Computed values

At the HSE06 level, substitutional aluminum on the germanium site complexed with substitutional nitrogen on the oxygen site (Al_Ge–N_O) in quartz-type GeO₂ (charge 0, spin 1, about C1 symmetry, nucleus: N with 1 Ge at 1.88 Å and 1 Al at 1.97 Å, part of the defect and with the most spin) shows a net p spin on the atom (in its PAW sphere) of 1.185 electrons.
According to r2SCAN ΔSCF on r2SCAN+rVV10 geometries, a surface O atom (bonded to H and 2 La, and to Hf of the adsorbate; donating an H bond to O; 0.1 Å above the adsorbate-free surface's top heavy atom) beside the adsorbed product of the step O-H* + Hf(NEtMe)4 → O-Hf(NEtMe)3* + HNEtMe on hydroxyl-covered hexagonal La₂O₃(0001) bearing 10.0 OH groups per square nanometer (coverage 0.83 per nm²) (remark: its lab check passed, but had no case like this; one of several forms of this termination; the surface is metastable, as it has a lower form; the product may have lower forms; a little less sure, as it converged slowly) has a core-level O 1s binding energy (from the vacuum level of the adsorbate-free surface, calibrated to one measured line) of 534.72 eV.